Simulation summary

amorphous InGaO_x (In/Ga = 2/1), O atom (bonded to 2 In and 1 Ga; 3.71 Å from the defect) at an O vacancy (charge 0; the missing O was bonded to 2 In and 1 Ga; nearest metals In at 1.9 Å, In at 2.1 Å, Ga at 2.2 Å, In at 3.6 Å and In at 3.6 Å) | r2SCAN (remark: not checked against measurements; a learned potential made the glass; it may ionize in a larger cell; with the core hole its sign may differ) | ΔEB(O 1s, initial state) with respect to the pristine-film O average: -0.06 eV | initial-state O 1s core-level shift (CLS) from the same atom's binding energy in the pristine structure: 0.01 eV
amorphous In-Ga-Zn-O (In:Ga:Zn = 1:1:2), O atom (bonded to 2 Ga and 1 Zn; 2.91 Å from the defect) at an O vacancy holding one H (charge -1; as H on metal; the missing O was bonded to 2 Ga and 1 Zn; nearest metals Ga at 1.5 Å, Ga at 1.7 Å, Zn at 2.1 Å, Zn at 3.2 Å and Zn at 3.4 Å) | r2SCAN (remark: not checked against measurements; a learned potential made the glass; metals trap two of the electrons, and in HSE06 such forms are almost never as stable as charge +1; without the cell's charged background, about 0.2 eV higher per unit of positive charge; with the core hole its sign may differ) | ΔEB(O 1s, initial state) with respect to the pristine-film O average: -0.08 eV | initial-state O 1s core-level shift (CLS) from the same atom's binding energy in the pristine structure: -0.12 eV
amorphous InGaO_x (In/Ga = 1/2), O atom (bonded to 2 In and 1 Ga; 1.59 Å from the defect) at interstitial H (charge +1; as a hydroxyl; nearest metals In at 2.5 Å, In at 2.5 Å, In at 2.7 Å, Ga at 2.7 Å and Ga at 2.7 Å) | r2SCAN (remark: not checked against measurements; a learned potential made the glass; without the cell's charged background, about 0.2 eV higher per unit of positive charge; with the core hole its sign may differ) | ΔEB(O 1s, initial state) with respect to the pristine-film O average: 0.19 eV | initial-state O 1s core-level shift (CLS) from the same atom's binding energy in the pristine structure: 0.61 eV
amorphous GaZnO_x (Ga/Zn = 1/5), O atom (bonded to 4 Zn; 3.25 Å from the defect) at an O vacancy (charge 0; the missing O was bonded to 4 Zn; nearest metals Zn at 1.6 Å, Zn at 1.7 Å, Zn at 1.7 Å, Zn at 2.0 Å and Zn at 3.1 Å) | r2SCAN (remark: not checked against measurements; a learned potential made the glass; with the core hole its sign may differ) | ΔEB(O 1s, initial state) with respect to the pristine-film O average: -0.01 eV | initial-state O 1s core-level shift (CLS) from the same atom's binding energy in the pristine structure: 0.09 eV
amorphous InGaZnO4 generated with a cooling rate of 3 K/ps, O atom (bonded to 1 In and 3 Zn; 3.44 Å from the defect) at interstitial H (charge +1; as a hydroxyl; nearest metals Ga at 2.3 Å, Ga at 2.6 Å, In at 2.8 Å, Zn at 2.9 Å and In at 3.0 Å) | r2SCAN (remark: not checked against measurements; a learned potential made the glass; includes a lasting rearrangement of the glass; without the cell's charged background, about 0.2 eV higher per unit of positive charge; with the core hole its sign may differ) | ΔEB(O 1s, initial state) with respect to the pristine-film O average: -0.11 eV | initial-state O 1s core-level shift (CLS) from the same atom's binding energy in the pristine structure: 0.08 eV
amorphous GaZnO_x (Ga/Zn = 2/1), O atom (bonded to 2 Ga and 1 Zn; 3.66 Å from the defect) at an O vacancy (charge 0; the missing O was bonded to 2 Ga and 1 Zn; nearest metals Zn at 1.3 Å, Ga at 1.6 Å, Ga at 2.8 Å, Ga at 3.2 Å and Ga at 3.5 Å) | r2SCAN (remark: not checked against measurements; a learned potential made the glass; includes a lasting rearrangement of the glass; with the core hole its sign may differ) | ΔEB(O 1s, initial state) with respect to the pristine-film O average: -0.25 eV | initial-state O 1s core-level shift (CLS) from the same atom's binding energy in the pristine structure: 0.04 eV
amorphous InZnO_x (In/Zn = 1/1), O atom (bonded to 3 In and 1 Zn; 3.59 Å from the defect) at an O vacancy (charge 0; the missing O was bonded to 3 In and 1 Zn; nearest metals Zn at 1.6 Å, In at 2.0 Å, In at 2.0 Å, In at 2.9 Å and In at 3.1 Å) | r2SCAN (remark: not checked against measurements; a learned potential made the glass; with the core hole its sign may differ) | ΔEB(O 1s, initial state) with respect to the pristine-film O average: 0.06 eV | initial-state O 1s core-level shift (CLS) from the same atom's binding energy in the pristine structure: -0.15 eV
amorphous In-Ga-Zn-O (In:Ga:Zn = 1:3:2), O atom (bonded to 1 Ga and 2 Zn; 3.75 Å from the defect) at an O vacancy (charge 0; the missing O was bonded to 2 Ga and 1 Zn; nearest metals Ga at 1.7 Å, Ga at 1.7 Å, Zn at 2.8 Å, Ga at 3.2 Å and Ga at 3.3 Å) | r2SCAN (remark: not checked against measurements; a learned potential made the glass; with the core hole its sign may differ) | ΔEB(O 1s, initial state) with respect to the pristine-film O average: -0.34 eV | initial-state O 1s core-level shift (CLS) from the same atom's binding energy in the pristine structure: -0.11 eV
amorphous In-Ga-Zn-O (In:Ga:Zn = 1:1:4), O atom (bonded to 2 In and 2 Zn; 3.34 Å from the defect) at interstitial H (charge -1; as a hydroxyl; nearest metals Ga at 2.5 Å, Zn at 2.6 Å, Zn at 2.6 Å, Zn at 2.9 Å and Ga at 2.9 Å) | r2SCAN (remark: not checked against measurements; a learned potential made the glass; it may ionize in a larger cell; metals trap two of the electrons, and in HSE06 such forms are almost never as stable as charge +1; without the cell's charged background, about 0.2 eV higher per unit of positive charge; with the core hole its sign may differ) | ΔEB(O 1s, initial state) with respect to the pristine-film O average: 0.02 eV | initial-state O 1s core-level shift (CLS) from the same atom's binding energy in the pristine structure: -0.42 eV
amorphous InGaO_x (In/Ga = 1/1), O atom (neighbours Ga at 1.86 Å (which has 5 O), In at 2.07 Å (4 O), In at 2.16 Å (5 O); 2.78 Å from the defect) at an O vacancy (charge 0; the missing O was bonded to 3 In and 1 Ga; nearest metals Ga at 1.6 Å, In at 2.1 Å, In at 2.3 Å, In at 2.6 Å and In at 3.2 Å) | r2SCAN (remark: not checked against measurements; a learned potential made the glass; with the core hole its sign may differ) | ΔEB(O 1s, initial state) with respect to the pristine-film O average: -0.07 eV | initial-state O 1s core-level shift (CLS) from the same atom's binding energy in the pristine structure: 0.20 eV
amorphous In-Ga-Zn oxide (In:Ga:Zn = 1:4:1), O atom (neighbours Ga at 1.87 Å (which has 4 O), Ga at 1.94 Å (6 O), Zn at 1.95 Å (4 O), Zn at 2.39 Å (5 O)), defect-free, quenched sample 8 | r2SCAN (remark: not checked against measurements; a learned potential made the glass) | ΔEB(O 1s, initial state) with respect to the pristine-film O average: -0.40 eV
amorphous InZnO_x (In/Zn = 1/2), O atom (neighbours Zn at 1.95 Å (which has 4 O), In at 2.06 Å (5 O), In at 2.13 Å (4 O); 2.65 Å from the defect) at an O vacancy holding two H (charge 0; as two H on metals; the missing O was bonded to 2 In and 2 Zn; nearest metals Zn at 1.9 Å, In at 2.4 Å, Zn at 2.6 Å, In at 2.8 Å and Zn at 3.0 Å) | r2SCAN (remark: not checked against measurements; a learned potential made the glass; with the core hole its sign may differ) | ΔEB(O 1s, initial state) with respect to the pristine-film O average: -0.60 eV | initial-state O 1s core-level shift (CLS) from the same atom's binding energy in the pristine structure: -0.60 eV
amorphous In-Ga-Zn-O (In:Ga:Zn = 1:2:1), O atom (of a hydroxyl; neighbours Ga at 1.89 Å (which has 4 O), Ga at 1.97 Å (5 O); H at 0.984 Å; 0.98 Å from the defect) at interstitial H (charge +1; as a hydroxyl; nearest metals Ga at 2.3 Å, Ga at 2.4 Å, In at 2.8 Å, Ga at 2.9 Å and In at 3.0 Å) | r2SCAN (remark: not checked against measurements; a learned potential made the glass; includes a lasting rearrangement of the glass; without the cell's charged background, about 0.2 eV higher per unit of positive charge; with the core hole its sign may differ) | ΔEB(O 1s, initial state) with respect to the pristine-film O average: 1.22 eV | initial-state O 1s core-level shift (CLS) from the same atom's binding energy in the pristine structure: 1.29 eV
amorphous GaZnO_x (Ga/Zn = 1/1), O atom (bonded to 1 Ga and 2 Zn; 2.84 Å from the defect) at an O vacancy holding one H (charge +1; as H on metal; the missing O was bonded to 1 Ga and 3 Zn; nearest metals Zn at 2.0 Å, Zn at 2.0 Å, Ga at 2.1 Å, Zn at 2.1 Å and Ga at 3.2 Å) | r2SCAN (remark: not checked against measurements; a learned potential made the glass; without the cell's charged background, about 0.2 eV higher per unit of positive charge; with the core hole its sign may differ) | ΔEB(O 1s, initial state) with respect to the pristine-film O average: -0.10 eV | initial-state O 1s core-level shift (CLS) from the same atom's binding energy in the pristine structure: 0.11 eV
amorphous In-Ga-Zn-O (In:Ga:Zn = 2:3:1), O atom (bonded to 1 In and 2 Ga; 3.37 Å from the defect) at an O vacancy holding one H (charge +1; as H on metal; the missing O was bonded to 1 In and 2 Ga; nearest metals Ga at 1.8 Å, In at 2.2 Å, Ga at 2.5 Å, Ga at 3.4 Å and Ga at 3.8 Å) | r2SCAN (remark: not checked against measurements; a learned potential made the glass; without the cell's charged background, about 0.2 eV higher per unit of positive charge; with the core hole its sign may differ) | ΔEB(O 1s, initial state) with respect to the pristine-film O average: 0.36 eV | initial-state O 1s core-level shift (CLS) from the same atom's binding energy in the pristine structure: -0.01 eV
amorphous InZnO_x (In/Zn = 1/5), O atom (bonded to 4 Zn; 3.26 Å from the defect) at an O vacancy (charge 0; the missing O was bonded to 1 In and 3 Zn; nearest metals Zn at 1.3 Å, Zn at 1.5 Å, Zn at 2.1 Å, In at 2.6 Å and In at 3.4 Å) | r2SCAN (remark: not checked against measurements; a learned potential made the glass; includes a lasting rearrangement of the glass; with the core hole its sign may differ) | ΔEB(O 1s, initial state) with respect to the pristine-film O average: 0.35 eV | initial-state O 1s core-level shift (CLS) from the same atom's binding energy in the pristine structure: 0.18 eV